Simulation summary

| compound | space group | method | result |
|---|---|---|---|
| NiPd2Cu | No. 225 | r²SCAN | Ni–Pd nearest-neighbor distance 2.57 Å; Pd–Cu nearest-neighbor distance 2.57 Å |
| YIrBi | No. 216 | r2SCAN+rVV10 | ΔEf -0.70 eV per atom |